DFT results

| compound | symmetry | system | method | remark | result |
|---|---|---|---|---|---|
| TiCoPtAl | I-4m2 | - | SevenNet-0 (machine-learned potential) | - | lowest optical phonon at the zone centre (negative if imaginary) 89.34 cm⁻¹ |
| ZrS2 | P-6m2 | - | HSE06+D3(BJ) | - | calculated smallest direct gap 1.660 eV |
| CrGa2 | P6/mmm | - | DFT (LDA) | doubtful: it relaxed to a cell whose proportions differ from the given one's by over 8%; without LO-TO splitting | highest zone-center phonon 258 cm⁻¹ |
| CaInAlF6 | P312 | - | DFT (r2SCAN) | - | hole mass (harmonic mean over directions) 1.759 m_e; shear modulus (Hill average) 9.05 GPa; Young's modulus (Hill average) 25.09 GPa; elastic constant C11 73.96 GPa; elastic constant C12 58.35 GPa |
| Pb2CdSnTe4 | Cccm | +0.8% uniaxial strain along [100] | hybrid DFT (HSE06) | - | density of states within about 0.4 eV of the Fermi level 0.041 states/eV per atom |
| ordered VPtS3Te0.5Se0.5 | P1 | - | HSE06+D3(BJ) | - | magnetic moment 0.2 μB per atom |
| V2WSi6 | C222 | -1% uniaxial strain along [001] | DFT-PBEsol | - | density of states within about 0.2 eV of the Fermi level 0.438 states/eV per atom; energy relative to the unstrained cell 1.531 meV/atom; uniaxial stress, positive in tension -4.337 GPa |
| TaAlGe | I4mm | - | hybrid DFT (HSE06) | - | density of states within about 0.2 eV of the Fermi level 0.574 states/eV per atom; mean Fermi velocity 4.923 10⁵ m/s; elastic constant C11 52.80 GPa; elastic constant C12 279.8 GPa; elastic constant C13 106.4 GPa; elastic constant C33 262.7 GPa |
| CoAg3Sn4 | P-3m1 | - | MACE-MPA-0 (machine-learned potential) | - | lowest optical phonon at the zone centre (negative if imaginary) 44.78 cm⁻¹ |
| Zr2TiS6 | P-31m | P-31m order with 33% unlike pairs | r²SCAN+rVV10 | - | density 3.603 g/cm³; mean distance to the nearest neighbour 2.508 Å; lattice constant a 6.224 Å; lattice constant c 11.61 Å |
| La2Pt5Si2 | P4/mmm | - | optB86b-vdW+U | - | volume 19 Å³ per atom |
| Nb5MoCo4 | P4/mmm | - | SOGGA | - | density of states within about 0.2 eV of the Fermi level 1.180 states/eV per atom |
| ZrFe5B2 | Immm | spins ferromagnetic | HISS | - | calculated band gap 0.0 eV |
| SrRu2S6 | P-31m | - | LAK | - | volume 20 Å³ per atom |
| AgAlIBr3 | P1 | - | MS2 | - | calculated band gap 3.5 eV |
| CeBiTe | P4/nmm | -1.5% biaxial strain in the (100) plane | DFT-PBEsol | doubtful | density of states within about 0.2 eV of the Fermi level 3.119 states/eV per atom |
| ordered Cd0.4Mg0.6Se | I-4m2 | - | evGW@r²SCAN | - | calculated smallest direct gap 2.974 eV |
| Cu2SiTe3 | Cm | - | DFT (r2SCAN) | - | volume 26 Å³ per atom |
| K2TaAlO6 | I4/mmm | - | r²SCAN+D3(BJ)-ATM+SOC | - | volume 12 Å³ per atom |
| Ag2CuSn | P3m1 | - | DFT-PBEsol | - | volume 17 Å³ per atom |
| C12H16CdN2Se8 | C2/m | - | TM | - | calculated smallest direct gap 0.976 eV |
| MnPt7 | I4/mmm | - | PET-OMat-S (machine-learned potential) | - | volume 15 Å³ per atom |
| Zr3Ta4C7 | R3m | -1.5% biaxial strain in the (0001) plane | DFT (r2SCAN) | - | calculated band gap 0.0 eV |
| Sc2PdAg | Fm-3m | - | r²SCAN-L | - | density of states within about 0.2 eV of the Fermi level 0.807 states/eV per atom; mean Fermi velocity 4.706 10⁵ m/s |
| PtNi3Cu2 | P-3m1 | - | DFT-PBEsol | without LO-TO splitting | highest zone-center phonon 278 cm⁻¹ |
| TaHf2P3 | Immm | at 3 GPa | WC | - | density of states within about 0.2 eV of the Fermi level 0.504 states/eV per atom |
| Pb4ZnSe4Te | Cm | on the lattice of Pb4SnSe4Te | hybrid DFT (HSE06) | - | calculated band gap 1.2 eV |
| ordered In0.5Al3.5NP3 | Pmm2 | -2.4% uniaxial strain along [010] | PET-OMAD-S (machine-learned potential) | - | energy relative to the unstrained cell 4.525 meV/atom; uniaxial stress, positive in tension -3.350 GPa |
| ordered Sc0.25Al0.75N | R3m | -2.25% biaxial strain in the (11-20) plane | DFT-PBEsol | - | electron effective mass 0.86 electron masses |
| Al2OTe2 | Imm2 | - | DFT (r2SCAN) | - | volume 29 Å³ per atom |
| Sc3CoAg2 | P4/mmm | on the lattice of Sc3CoCu2 | DFT (LDA) | - | density of states within about 0.2 eV of the Fermi level 0.823 states/eV per atom |
| Ca4AgSnN2 | Amm2 | - | PET-OMAD-S (machine-learned potential) | - | bulk modulus 50 GPa |